- α-alumina, substitutional Hf on the Al site (Hf<sub>Al</sub>), charge +1, atom: Al with 6 O at 1.83 to 2.02 Å, 2.8 Å from the defect: PBEsol ΔSCF on r²SCAN geometries (remark: such values missed their lab check, which had only other elements) Al 2p core-electron binding energy shift (ΔCEBE) relative to the pristine lattice 0.52 eV
- wurtzite AlN (space group P63mc), interstitial Al, charge +1, atom: Al with 4 N at 1.84 to 1.97 Å and 1 Al at 2.49 Å, bonded to the defect's own Al: PBEsol ΔSCF on r²SCAN geometries (remark: such values missed their lab check, which had only other elements) Al 2p core-electron binding energy shift (ΔCEBE) relative to the pristine lattice 0.95 eV
- a-Al<sub>2</sub>O<sub>3</sub>/a-SiO<sub>2</sub> stack, Al atom (bonded to 3 O at 1.77 to 1.78 Å and 1 Si at 2.39 Å; 1.6 Å from the defect's centre; 2.0 Å into the amorphous Al2O3 from the interface) at an O vacancy (charge 0; 0.6 Å into the amorphous Al2O3 from the interface) in a stack: HSE06 ΔSCF (remark: atoms' shifts narrowly missed their lab check; one small model of the interface; the frozen core made Al's shifts 12% off in test molecules) Al 2p binding energy shift relative to the average inside the defect-free amorphous Al<sub>2</sub>O<sub>3</sub> -0.98 eV
- InGaZnO4 (space group P2/m), Al on Ga's site next to interstitial O, Ga and Zn ordered in rows, charge +2, atom: Al with 5 O at 1.77 to 1.99 Å, part of the defect: PBEsol ΔSCF on r²SCAN geometries (remark: such values missed their lab check, which had only other elements) ΔE<sub>B</sub>(Al 2p) relative to Al_Ga (q = 0) 1.08 eV
- Al<sub>2</sub>O<sub>3</sub>/Al<sub>0.25</sub>Ga<sub>0.75</sub>N(0001), Al atom (bonded to 4 O at 1.69 to 1.79 Å; 4.5 Å into the amorphous Al2O3 from the interface at the Ga face (0001) of Al0.25Ga0.75N) in a stack: r²SCAN ΔSCF on HSE06 geometries (remark: atoms' shifts narrowly missed their lab check; one small model of the interface; the glass has partly ordered; the frozen core made Al's shifts 12% off in test molecules; includes this model's interface dipole) E<sub>B</sub> − ⟨E<sub>B</sub>⟩ for Al 2p (average taken inside the Al<sub>0.25</sub>Ga<sub>0.75</sub>N) 0.62 eV
- a-Al<sub>2</sub>O<sub>3</sub>/a-InGaZnO<sub>4</sub> stack, Al atom (bonded to 4 O at 1.72 to 1.78 Å; 3.4 Å from the defect's centre; 0.9 Å into the amorphous InGaZnO4 from the interface) at an O vacancy with added 2 F (charge 0; 0.5 Å into the amorphous Al2O3 from the interface) in a stack: PBEsol ΔSCF on HSE06 geometries (remark: atoms' shifts narrowly missed their lab check; one small model of the interface; includes a wider rearrangement of the stack; atoms move off their sites; the frozen core made Al's shifts 12% off in test molecules; the band offset between the layers probably has the wrong sign) Al 2p binding energy shift relative to the average inside the defect-free amorphous Al<sub>2</sub>O<sub>3</sub> -0.41 eV, initial-state contribution to the Al 2p core-level shift relative to the mean line position inside defect-free amorphous Al<sub>2</sub>O<sub>3</sub> -0.21 eV, total minus initial-state Al 2p BE shift, both measured from the mean line inside the amorphous Al<sub>2</sub>O<sub>3</sub> with the defect absent -0.20 eV
- amorphous Al<sub>2</sub>O<sub>3</sub> sandwiched between TiN(001) electrodes with 5.2 additional O atoms/nm², Al atom (bonded to 4 O at 1.72 to 1.92 Å; 2.7 Å from the defect's centre; 5.3 Å into the amorphous Al2O3 from the electrode's outer plane) at an O vacancy (3.8 Å into the amorphous Al2O3 from the electrode's outer plane) in a stack: PBEsol ΔSCF on r²SCAN geometries (remark: atoms' shifts narrowly missed their lab check; one small model of the interface; the stack has a lower, rebuilt form; the shift's zero is unsure by a few tenths of an eV; the frozen core made Al's shifts 12% off in test molecules) Al 2p CLS vs. the mean BE 3–5.5 Å from the metal in defect-free a-Al<sub>2</sub>O<sub>3</sub> 0.73 eV, Al 2p core-level shift in the initial-state approximation, referenced to the average over sites 3–5.5 Å from the metal in defect-free a-Al<sub>2</sub>O<sub>3</sub> 0.59 eV, screening part of the Al 2p XPS chemical shift, measured from the mean line position 3–5.5 Å away from the metal in amorphous Al<sub>2</sub>O<sub>3</sub> with the defect absent 0.14 eV